TiSi2 [Cmcm, #63], Pd dissolved, chemical potentials bounded by the elemental phases or spontaneous vacancy formation, competing compounds not considered
functional: PBEsol on r2SCAN geometries
remark: not checked against measurements
Ti-rich equilibrium activation enthalpy of interstitial diffusion, with its most stable site as the zero of energy: 5.75 eV
Si-rich equilibrium activation enthalpy of interstitial diffusion, with its most stable site as the zero of energy: 4.74 eV

(110) CuBr, reaction Cu(hfac)* → Cu vacancy + Cu(hfac)(g) at a top Cu atom (originally bonded to 3 Br), cell area 1.78 nm²
functional: rev-vdW-DF2//r2SCAN+rVV10
remark: not checked against measurements; a state may be metastable; the whole slab distorted, so it may not be the real surface
energy cost of releasing the etch product from the surface into the gas phase: 1.72 eV

amorphous Ga-Zn mixed oxide with a molar Ga-to-Zn ratio of 1:5, hydroxyl's H at interstitial H (charge +1)
functional: DFT-r2SCAN
remark: such values missed their lab check, which had only other elements; a learned potential made the glass; some sites include a lasting rearrangement of the glass
mean magnitude of the ²H quadrupolar coupling constant C_Q over 28 sites: 0.241 MHz
smallest ²H NMR quadrupolar coupling magnitude C_Q in a set of 28 sites: 0.165 MHz
maximum magnitude of the ²H quadrupolar coupling constant C_Q over 28 sites: 0.298 MHz
1σ spread in the magnitude of C_Q(²H) across 28 sites: 0.045 MHz
mean abs(C_Q) for ²H over the 5 sites whose O is coordinated to 1 Ga + 2 Zn: 0.238 MHz
average absolute quadrupolar coupling constant C_Q of H-2, 19 sites with its O bonded to 3 Zn: 0.245 MHz

Ge(100)-(2×1), with one H on each dimer atom, reaction Ge-H* + MgCp2 → Ge-C5H5* + MgH(C5H5) (ligand's swap with surface hydrogen), 1.28 nm² cell
functional: r2SCAN+rVV10
zero-point correction to E_ads before reaction: 0.00 eV
ΔE_ZPE of the overall reaction, from separated reactants to separated products: -0.06 eV

P on Ge's site with added H near the interface of GeO2 on Ge(001), 3.6 Å into the Ge from interface 1
functional: DFT-r2SCAN
remark: one site in one model; this method missed its lab check
P-H bond length, charge state 0: 1.436 Å
harmonic P-H bond-stretching frequency, q = 0: 2173 cm^-1
P-H stretching-mode wavenumber including anharmonicity, charge state 0: 2052 cm^-1
harmonic P–deuterium stretch wavenumber, q = 0: 1561 cm^-1
anharmonic ν(P-D), q = 0: 1499 cm^-1

clean Rh(111), band of the Rh-O stretch of O bonded to Mo and Rh (2 modes per cell) at the reacting site after the step MoO2Cl2 → MoO2Cl* + Cl*, simulation cell of 1.0 nm²
functional: rev-vdW-DF2
remark: the product may have lower forms
average length of the stretching bonds: 2.115 Å

a-InGaZnO (In:Ga:Zn = 1:4:1), O atom (neighbours Ga at 1.89 Å (which has 5 O), Zn at 1.96 Å (4 O), In at 2.07 Å (5 O)), melt-quench model no. 3, without defects, 1 eV smearing, energy calibration from the experimental ZnO peak position
functional: r2SCAN with half a core hole
remark: such values missed their lab check; a learned potential made the glass
O K-edge onset energy (σ = 0.25 Mb): 531.37 eV
center of gravity of the O K-edge absorption from 528 to 548 eV: 538.98 eV
energy of the 1st of 3 peaks in the oxygen K-edge X-ray absorption spectrum: 534.6 eV
O K-edge absorption peak energy (2nd of 3 peaks): 538.7 eV
energy of the 3rd of 3 absorption maxima at the oxygen K edge: 543.5 eV

amorphous In-Zn mixed oxide with a molar In-to-Zn ratio of 2:1, In atom (bonded to 6 O; 3.69 Å from the defect) at interstitial H (charge -1; as H on metal; nearest metals Zn at 1.9 Å, In at 2.0 Å, Zn at 2.1 Å, Zn at 2.8 Å and In at 3.3 Å)
functional: DFT-r2SCAN
remark: such values missed their lab check, which had only other elements; a learned potential made the glass; usually not the lowest form at this charge
quadrupole coupling constant C_Q of ¹¹⁵In: -159 MHz
η (EFG): 0.63

amorphous Si3N4 with 4.3 NH2 and 4.3 NH per nm², O atom (in C11H20O2; bonded to C, and to Si of the surface; accepting an H bond from O) of reacted 2,2,6,6-tetramethyl-3,5-heptanedione (enol) (inserted into a surface Si-N bond), coverage 0.43 per nm²
functional: r2SCAN ΔSCF on r2SCAN+rVV10 geometries
remark: its lab check passed, but had no case like this; one small patch, and a learned potential made the glass; the surface is metastable, as it has a lower form; other products may be lower
O 1s BE (vs. E_vac of the adsorbate-free surface, one-point calibration to experiment): 535.64 eV

wurtzite AlN with Zn on 8.33% of the cation sites and Ti on 8.33% of the cation sites, (0001) film at -2% biaxial strain, one quasi-random Al40Zn4Ti4N48 cell, lowest unconstrained path found for polarization reversal in 48 formula units
functional: HSE06 on r2SCAN+rVV10 geometries
remark: not checked against measurements
ferroelectric switching energy barrier: 85.3 meV per formula unit

InGaZnO4 [P2/m, #10], complex formed by a vacant In site and a Ga antisite on the Zn site, ordered-cation cell, In site, coordination number 6 (O), d_avg = 2.19 Å, M = 2 μB (q = +2), M = 1 μB (q = +1)
functional: DFT-r2SCAN
remark: the same atoms are lower as another defect; one charge would lose its carrier to a band; from an extrapolated curve; such values missed their lab check
Franck–Condon energy EFC in final charge state +2, from the ground-state geometry of initial charge state +1: 0.50 eV
S (q = +2, from the q = +1 geometry): 14

aqueous-phase Ge–Ge cleavage reaction of Ge(OH)F2-GeH3 (a cluster model for Ge) with F⁻, with 3 extra explicit water molecules and 1 M etchant, via an associative route
functional: ωB97M-V/C-PCM//B3LYP-D4
remark: this method missed its lab check
Gibbs energy ΔG of the post-reactive complex relative to the reactants at infinite separation (25 °C): -25.9 kJ/mol

4H-SiC(0001), with one OH on each top Si atom, Ti atom (in C6H18N3Ti; bonded to 3 N, and to O of the surface) of the adsorbed product of the step O-H* + Ti(NMe2)4 → O-Ti(NMe2)3* + HNMe2, coverage 1.02 per nm²
functional: r2SCAN+rVV10
remark: an idealized termination; the product may have lower forms
shortest Ti-N bond distance: 1.90 Å
length of the longest titanium–nitrogen bond: 1.94 Å
d(Ti–O_surf): 1.87 Å
perpendicular height above the outermost heavy atom of the adsorbate-free substrate: 1.9 Å

gas-phase dissociative electron capture by TiCl3[MeC(NMe)2] yielding [MeC(NMe)2]⁻ and neutral TiCl3, Me-amd: N,N'-dimethylacetamidinato
functional: ωB97M-V//ωB97X-D3(BJ)
remark: not checked against measurements
thermochemical threshold Eth(0 K): 1.67 eV

Ti2N [P4_2/mnm, #136], La diffusing by the vacancy mechanism, occupying the Ti lattice site, associated with a missing Ti atom
functional: PBEsol on r2SCAN geometries
remark: the same calculation in r2SCAN missed its lab check
activation energy of diffusion at a fixed vacancy concentration: 1.62 eV

La-Ta co-doped m-Hf0.5Zr0.5O2 (P21/c), 6.25 cat% La and 6.25 cat% Ta, epitaxially strained to the (001) plane of the polar phase at 0% biaxial strain, in its own lowest-energy orientation, single Hf14Zr14La2Ta2O64 SQS
functional: r2SCAN+rVV10
remark: not checked against measurements
energy referenced to the polar Pca21 film: -15.1 meV per formula unit

the product complex of the gas-phase abstraction Cu(iPr-amd) + NH2 → Cu(CH3CH(CH3)NC(CH3)NC(CH3)CH3) + NH3, doublet; iPr-amd: N,N'-diisopropylacetamidinate
functional: r2SCAN-D4//ωB97X-D3(BJ)
remark: not checked against measurements
ΔH_298 with respect to the isolated reactants: -247.2 kJ/mol

a proton bound to O at the 180° domain wall on (110) in polar orthorhombic (Pca21) Hf0.5Zr0.5O2, with the tetragonal pattern reversed and the polar layers in register, cations ordered in planes that alternate along c, charge +1, defect at (0.25, 0.75, 0.25) of the non-polar parent's cell, 3-fold O site, one defect per 74 Å² of wall
functional: r2SCAN+rVV10
minimum H bond length at the lowest-energy domain-wall site: 0.98 Å
q_Bader(H) at the most stable domain-wall site: 0.59 e
minimum bond length at H in the domain where the defect is lowest in energy: 0.97 Å
net Bader charge of H in the lower-energy domain: 0.57 e

Ru(0001) with hcp-site O at one-quarter-monolayer coverage in a (2×2) arrangement, band of the W-F stretch of F bonded to W (one mode per cell) at the reacting site after the step WF6 → WF5* + F*, simulation cell of 1.0 nm²
functional: r2SCAN+rVV10
remark: such values missed their lab check in r2SCAN+rVV10; the product may have lower forms
harmonic wavenumber: 660 cm^-1

Cl-terminated (-111) surface of monoclinic HfO2 with 9.2 Cl atoms per nm², reaction Hf(OH)3* + Cl* + H2O(g) → Hf(OH)4* + HCl(g) at a top Hf atom (originally bonded to 4 O and 3 Cl), cell area 1.31 nm²
functional: HSE06-D3(BJ)//r2SCAN+rVV10
remark: not checked against measurements; a state may be metastable; includes the strain of a crowded layer; may include a rearrangement of the surface
reaction energy ΔE for taking up the ligand: 0.12 eV

(101)-oriented alpha-cristobalite SiO2 with 4.9 Q3 Si-OH surface sites per nm², band of the wag of CH2 bonded to C and N (mixed with the twist of CH2 bonded to C and N; 2 modes per cell) at the reacting site after the step O-SiMe3* + SiH2(NEt2)2 → O-SiH2(NEt2)* + SiMe3(NEt2) (earlier: SiMe3(NMe2) binds at O-H and loses NMe2 as HNMe2), simulation cell of 1.6 nm²
functional: DFT-PBEsol
remark: such values missed their lab check in r2SCAN+rVV10; the product may have lower forms
intensity-weighted harmonic frequency ΣI_iω_i/ΣI_i: 1306 cm^-1

monoclinic ZrO2, complex formed by N substituting for O and Al substituting for Zr, charge +1, spin 1/2, on the O site with 3 Zr at a mean 2.09 Å, about C1 symmetry, nucleus: Zr with 7 O at 2.01 to 2.36 Å, 3.28 Å from the atom with the most spin
functional: DD-PBE0 on HSE06 geometries
remark: this charge is never the stable one
quadrupole interaction constant eQV_zz/h for zirconium-91: 34.7 MHz
spin density integrated over the atom's Voronoi cell: 0.009 electrons

BN [F-43m, #216], complex formed by Mg substituting for B and C substituting for B, net charge +1, electron spin 1/2, roughly Cs local symmetry
functional: PBEsol on HSE06 geometries
spin population summed over all B atoms: 0.04 electrons
spin population summed over all C atoms: 0.00 electrons
spin population summed over all Mg atoms: 0.02 electrons
spin population summed over all N atoms: 0.94 electrons

ZnO (P63mc) with P on 2.78% of the Zn sites (1.2×10²¹ cm⁻³), periodic array of neutral dopants, at the undoped r2SCAN lattice, site symmetry m, no spin-orbit coupling
functional: HSE06 on r2SCAN geometries
remark: not checked against measurements; another form is close in energy, and other methods may prefer it
dopant-induced shift of the lowest CBM sublevel: -1.949 eV
spectral weight of the lowest sublevel of the split CBM: 12 %
E(2nd-lowest split CBM level, doped) − E_CBM(undoped): 0.109 eV
spectral weight carried by the second-lowest level arising from the conduction-band-edge splitting: 82 %